Compound & Case & Method & Remark & Result \\
\hline
rutile-phase TiO2 & -2% biaxially strained (110) film, Imma structure & HSE06 on r2SCAN+rVV10 geometries & not checked against measurements & calculated band-gap energy 3.50 eV \\
Pbca-ZrO2 (antipolar orthorhombic polymorph) & in-plane cell vectors of the polar phase's (111) plane scaled by +2% biaxial strain, own orientation of lowest energy & r2SCAN+rVV10 & not checked against measurements & calculated band-gap energy 4.19 eV \\
vacancy-compensated Ba-doped Pca2₁ HfO2, Ba on 3.12% of cation sites and vacancies on 1.56% of O sites & (111) film, 0% biaxial strain, one Hf31BaO63 SQS & LDA & not checked against measurements & calculated band-gap energy (counting any defect levels) 3.91 eV \\
wurtzite AlN with B on 8.33% of the cation sites and Gd on 8.33% of the cation sites & stress-free, one quasi-random Al40B4Gd4N48 cell & HSE06 & this method missed its lab check; 4f levels left out & calculated band-gap energy (counting any defect levels) 4.58 eV \\
layered hexagonal AlN co-doped with 16.7 cat% Zn and 8.33 cat% V, held flat & fully relaxed, single Al36Zn8V4N48 SQS & HSE06 on r2SCAN+rVV10 geometries & this method missed its lab check; a structure has almost no gap, so the k-mesh may be too coarse & calculated band-gap energy (counting any defect levels) 0.49 eV \\
halite-type Al0.67Sc0.33N with lutetium replacing 16.7% of the host cations & fully relaxed, single Al24Sc16Lu8N48 SQS & HSE06 on r2SCAN+rVV10 geometries & this method missed its lab check & calculated band-gap energy (counting any defect levels) 1.74 eV \\
tetragonal P42/nmc ZrO2 with Ca substituting 3.12% of the cation sites and charge-compensating vacancies on 1.56% of the O sites & coherent with the (111) plane of the polar phase at +3% biaxial strain, in its own most stable orientation, one SQS supercell (Zr31CaO63) & PBEsol & not checked against measurements; the tetragonal cell is distorted, and is tetragonal only on average & calculated band-gap energy (counting any defect levels) 3.66 eV \\
rutile cell of 8 TiO2 formula units with 2 Ti replaced with Ga and 1 O atom removed & most energetically favorable configuration examined, (110) film with -2% biaxial misfit strain, symmetry Cm & HSE06 on r2SCAN+rVV10 geometries & not checked against measurements; for one orientation of the dopants & calculated band-gap energy 3.79 eV \\
polar orthorhombic (Pca21) Hf0.5Zr0.5O2 with Ge on 6.25% of the cation sites & (001) film at -2% biaxial strain, one quasi-random Hf15Zr15Ge2O64 cell & HSE06 on r2SCAN+rVV10 geometries & not checked against measurements & calculated band-gap energy (counting any defect levels) 5.48 eV \\
5-layer-thick WS2 nanosheet stacked in the order AbA, BaB, AbA, BaB, AbA & stacking listed bottom to top, anions in uppercase & rev-vdW-DF2 & not checked against measurements & calculated band-gap energy 1.06 eV \\
AbA/CaC/AcA/CbC-stacked 4-layer MoSe2 & stacking listed bottom to top, anions in uppercase & LDA & not checked against measurements & calculated band-gap energy 0.85 eV \\
wurtzite CaO & SG P63/mmc, σij = 0 & HSE06 on r2SCAN+rVV10 geometries & not checked against measurements; the wurtzite cell's phonons weren't tested & calculated band-gap energy 4.65 eV \\
vacancy-compensated Bi-doped Pca2₁ HfO2, Bi on 12.5% of cation sites and vacancies on 3.12% of O sites & zero pressure, single Hf28Bi4O62 SQS realization, lowest switching path found with all atoms free to move independently, 32 f.u. & HSE06 on r2SCAN+rVV10 geometries & - & calculated band-gap energy (at the transition state) 3.80 eV \\
Ti-doped polar orthorhombic HfO2 (Pca2₁) with Ti on 6.25% of cation sites & (001) film, 0% biaxial strain, one Hf30Ti2O64 SQS & HSE06 on r2SCAN+rVV10 geometries & not checked against measurements & calculated band-gap energy (counting any defect levels) 4.68 eV \\
tetragonal (P42/nmc) HfO2 with Y on 12.5% of the cation sites and compensating vacancies on 3.12% of the O sites, with the dopants filling adjacent cation planes in turn, normal to the polar phase's a axis & no external stress, supercell composition Hf28Y4O62 & HSE06 & not checked against measurements; the tetragonal cell is distorted, and is tetragonal only on average & calculated band-gap energy (counting any defect levels) 6.00 eV \\
tetragonal P42/nmc ZrO2 with Zn substituting 3.12% of the cation sites and charge-compensating vacancies on 1.56% of the O sites & fully relaxed, single Zr31ZnO63 SQS & r²SCAN & not checked against measurements & calculated band-gap energy (counting any defect levels) 4.42 eV \\
polar orthorhombic (Pca21) HfO2 with Al on 6.25% of the cation sites and compensating vacancies on 1.56% of the O sites & (111) film at -2% biaxial strain, one quasi-random Hf30Al2O63 cell, uniform polarization reversal through the tetragonal structure & HSE06 on r2SCAN+rVV10 geometries & the polar phase is strongly distorted; the tetragonal structure is distorted & calculated band-gap energy (at the transition state) 5.15 eV \\
polar orthorhombic ZrO2 whose cation sites are 6.25% Al and 3.12% Ge, with 1.56% of the O sites vacant to compensate & fully relaxed, single Zr29Al2GeO63 SQS & HSE06 on r2SCAN+rVV10 geometries & not checked against measurements; the polar phase is strongly distorted & calculated band-gap energy (counting any defect levels) 5.19 eV \\
halite-type AlN with scandium replacing 37.5% of the host cations & fully relaxed, single Al30Sc18N48 SQS & r2SCAN+rVV10 & the same calculation in HSE06 missed its lab check & calculated band-gap energy (counting any defect levels) 1.56 eV \\
vacancy-compensated La-doped Pca2₁ Hf0.5Zr0.5O2, La on 6.25% of cation sites and vacancies on 1.56% of O sites & (001)-oriented film at +2% epitaxial strain, biaxial, one Hf15Zr15La2O63 special quasirandom structure, uniform switching through the Pbcm phase, oxygen ions passing through the cation planes & HSE06 on r2SCAN+rVV10 geometries & - & calculated band-gap energy (at the transition state) 4.82 eV \\
tetragonal P42/nmc HfO2 with Y substituting 6.25% of the cation sites and charge-compensating vacancies on 1.56% of the O sites & coherent with the (001) plane of the polar phase at +3% biaxial strain, in its own most stable orientation, one SQS supercell (Hf30Y2O63) & HSE06 on r2SCAN+rVV10 geometries & not checked against measurements; the tetragonal cell is distorted, and is tetragonal only on average & calculated band-gap energy (counting any defect levels) 6.13 eV \\
wurtzite GaN with Li on 8.33% of the cation sites and Nb on 8.33% of the cation sites & stress-free, one quasi-random Ga40Li4Nb4N48 cell & PBEsol & the same calculation in HSE06 missed its lab check & calculated band-gap energy (counting any defect levels) 0.83 eV \\
an antiparallel bilayer of HfS2 on GaS in AbbA CbA stacking & sites lettered from the bottom, anions in capitals, strained to a common lattice & rev-vdW-DF2 & not checked against measurements & calculated band-gap energy 0.94 eV \\
planar-constrained hexagonal h-Zn0.67Mg0.33O doped with Sn on 2.08% of cation sites and charge-balanced by 2.08% cation vacancies & fully relaxed, single Zn30Mg16SnO48 SQS & HSE06 on r2SCAN+rVV10 geometries & this method missed its lab check & calculated band-gap energy (counting any defect levels) 3.16 eV \\
polar orthorhombic (Pca21) Hf0.5Zr0.5O2 with Zn on 3.12% of the cation sites and compensating vacancies on 1.56% of the O sites & (001) film at 0% biaxial strain, one quasi-random Zr16Hf15ZnO63 cell & r2SCAN+rVV10 & not checked against measurements & calculated band-gap energy (counting any defect levels) 3.95 eV \\
ZrO2, tetragonal, S.G. P42/nmc, cation sites 3.12% Mg and 6.25% Nb & fully relaxed, single Zr29Nb2MgO64 SQS & LDA & not checked against measurements & calculated band-gap energy (counting any defect levels) 3.44 eV \\
magnesium and hafnium co-doped zinc blende AlN, 12.5 at.% Mg and 12.5 at.% Hf on the cation sublattice & fully relaxed, single Al36Mg6Hf6N48 SQS & r2SCAN+rVV10 & the same calculation in HSE06 missed its lab check & calculated band-gap energy (counting any defect levels) 2.58 eV \\
noncentrosymmetric orthorhombic Pca2₁ polymorph of HfO2 & in-plane cell vectors of the polar phase's (011) plane scaled by -2% biaxial strain, own orientation of lowest energy & HSE06 on r2SCAN+rVV10 geometries & not checked against measurements & calculated band-gap energy 6.14 eV \\
wurtzite AlN containing 16.7 at.% gadolinium relative to total cations & (0001) film, 0% biaxial strain, one Al40Gd8N48 SQS & LDA & the same calculation in HSE06 missed its lab check; 4f levels left out & calculated band-gap energy (counting any defect levels) 3.23 eV \\
layered hexagonal GaN co-doped with 16.7 cat% Mg and 16.7 cat% Hf, held flat & fully relaxed, single Ga32Mg8Hf8N48 SQS & HSE06 on r2SCAN+rVV10 geometries & this method missed its lab check & calculated band-gap energy (counting any defect levels) 2.58 eV \\
w-SiC with a 180° domain wall on (21-30) & IDB* wall with one kink per 2.5 unit cells, moving by kink propagation, -4% biaxial strain in the basal plane & r2SCAN+rVV10 & not checked against measurements; small changes of the gap are unreliable & calculated band-gap energy (of a single domain, on the supercell's k-mesh) 2.11 eV; calculated band-gap energy (with the walls, on the supercell's k-mesh) 2.29 eV; VBM shift relative to a single domain -0.05 eV; conduction-band edge shift relative to a single domain 0.13 eV \\
vacancy-compensated Sr-doped Pca2₁ ZrO2, Sr on 3.12% of cation sites and vacancies on 1.56% of O sites & (111)-oriented film at -1% epitaxial strain, biaxial, one Zr31SrO63 special quasirandom structure, uniform switching through the Pbcm phase, oxygen ions passing through the cation planes & HSE06 on r2SCAN+rVV10 geometries & - & calculated band-gap energy (at the transition state) 4.88 eV \\